First-principles data

| compound | space group | case | functional | remark | result |
|---|---|---|---|---|---|
| TbAgTe2 | P-421m | (100) surface, 3.5 Å film | hybrid DFT (HSE06) | not the ground state | valence band maximum below the vacuum level 5.40 eV |
| trigonal V3Mo5N8 | P-3m1 | neutral vanadium antisite on the Mo site (site 2 of 3), 32 atoms/cell | DFT (r2SCAN) | - | mean radial displacement of the defect's first coordination shell (positive outward) -0.041 Å; largest displacement of a host atom 0.043 Å |